V–iPr bond cleavage in gaseous V(iPr)Cl3 to form VCl3 and iPr by CCSD(T)//ωB97X-D3(BJ) (remark: not checked against measurements; some of this molecule's thresholds have a large triples correction) -> ΔE_diss(0 K) 1.91 eV
the gas-phase dissociation Nb(O)H(OiPr)2 → NbO(OiPr)2 + H by PBE0-D3(BJ)//ωB97X-D3(BJ) (remark: not checked against measurements) -> ΔE_diss(0 K) 3.05 eV
gas-phase dissociation Pd(OH)(hfac) → Pd(hfac) + OH, hfac: hexafluoroacetylacetonato by PBE0-D3(BJ)//ωB97X-D3(BJ) (remark: not checked against measurements) -> ΔE_diss(0 K) 2.29 eV
gas-phase dissociation NbF5(OMe2) → NbF4(OMe2) + F by r2SCAN-D4//ωB97X-D3(BJ) (remark: not checked against measurements) -> ΔE_diss(0 K) 5.68 eV
gas-phase TiF4(OH2) fragmentation yielding TiF4 and H2O by CCSD(T)//ωB97X-D3(BJ) (remark: not checked against measurements; some of this molecule's thresholds have a large triples correction) -> ΔE_diss(0 K) 0.51 eV
gas-phase dissociation SiPhCl3 → SiCl3 + Ph by CCSD(T)//ωB97X-D3(BJ) (remark: not checked against measurements) -> ΔE_diss(0 K) 4.45 eV
gas-phase dissociation Al(CH2tBu)Cl2 → Al(CH2tBu)Cl + Cl by CCSD(T)//ωB97X-D3(BJ) (remark: not checked against measurements) -> ΔE_diss(0 K) 5.09 eV
gas-phase dissociation Mg(NHMe)(NEtMe) → Mg(NEtMe) + NHMe by PBE0-D3(BJ)//ωB97X-D3(BJ) (remark: not checked against measurements) -> ΔE_diss(0 K) 2.97 eV
gas-phase dissociation SeH(hmds) → Se(hmds) + H, hmds: bis(trimethylsilyl)amido by ωB97M-V//ωB97X-D3(BJ) (remark: not checked against measurements) -> ΔE_diss(0 K) 2.80 eV
gas-phase dissociation LaCp2(SH) → LaCp(SH) + Cp by B2GP-PLYP-D3(BJ)//ωB97X-D3(BJ) (remark: not checked against measurements) -> ΔE_diss(0 K) 4.65 eV
gas-phase Ge(OH)[CH3C(NCH3)2] → Ge(OH) + CH3C(NCH3)2, Me-amd: N,N'-dimethylacetamidinato by CCSD(T)//ωB97X-D3(BJ) (remark: not checked against measurements) -> ΔE_diss(0 K) 3.72 eV
the gas-phase dissociation InCl2(hmds) → InCl(hmds) + Cl, hmds: bis(trimethylsilyl)amido by PBE0-D3(BJ)//ωB97X-D3(BJ) (remark: not checked against measurements) -> ΔE_diss(0 K) 3.83 eV
gas-phase SbCl2(NiPr2) fragmentation yielding SbCl2 and NiPr2 by PBE0-D3(BJ)//ωB97X-D3(BJ) (remark: not checked against measurements) -> ΔE_diss(0 K) 2.31 eV
gas-phase dissociation Cr(CO)5(CNMe) → Cr(CO)4(CNMe) + CO, CNMe: methyl isocyanide by r2SCAN-D4//ωB97X-D3(BJ) (remark: not checked against measurements) -> ΔE_diss(0 K) 1.90 eV
gas-phase dissociation PdCpF → PdCp + F by CCSD(T)//ωB97X-D3(BJ) (remark: not checked against measurements; a ground state's spin is unsure; a structure keeps a stray imaginary mode) -> ΔE_diss(0 K) 3.80 eV
gas-phase dissociation YCl3(NCMe) → YCl3 + MeCN, NCMe: acetonitrile by CCSD(T)//ωB97X-D3(BJ) (remark: not checked against measurements) -> ΔE_diss(0 K) 1.37 eV
gas-phase dissociation VH(NHMe)3 → V(NHMe)3 + H by ωB97M-V//ωB97X-D3(BJ) (remark: not checked against measurements) -> ΔE_diss(0 K) 2.37 eV
gas-phase dissociation In(OH)(Me-amd)2 → In(Me-amd)2 + OH, Me-amd: N,N'-dimethylacetamidinato by ωB97M-V//ωB97X-D3(BJ) (remark: not checked against measurements) -> ΔE_diss(0 K) 3.95 eV
the gas-phase dissociation ScCl2(NEtMe) → ScCl(NEtMe) + Cl by CCSD(T)//ωB97X-D3(BJ) (remark: not checked against measurements) -> ΔE_diss(0 K) 5.42 eV
the gas-phase dissociation Pt(CO)3(SMe2) → Pt(CO)3 + Me2S by r2SCAN-D4//ωB97X-D3(BJ) (remark: not checked against measurements) -> ΔE_diss(0 K) 0.59 eV
gas-phase dissociation SbH2(NHtBu) → SbH(NHtBu) + H by B2GP-PLYP-D3(BJ)//ωB97X-D3(BJ) (remark: not checked against measurements) -> ΔE_diss(0 K) 2.56 eV
gas-phase dissociation Co(acac)(CO) → Co(acac) + CO, acac: acetylacetonato by ωB97M-V//ωB97X-D3(BJ) (remark: not checked against measurements; far from the other functionals) -> ΔE_diss(0 K) 1.61 eV
gas-phase dissociation In(OH)(Me-amd)2 → In(OH)(Me-amd) + Me-amd, Me-amd: N,N'-dimethylacetamidinato by r2SCAN-D4//ωB97X-D3(BJ) (remark: not checked against measurements) -> ΔE_diss(0 K) 3.02 eV
splitting of a free Ti(GeH3)Cl3 molecule into neutral Ti(GeH3)Cl2 and Cl fragments by CCSD(T)//ωB97X-D3(BJ) (remark: not checked against measurements; some of this molecule's thresholds have a large triples correction) -> ΔE_diss(0 K) 4.39 eV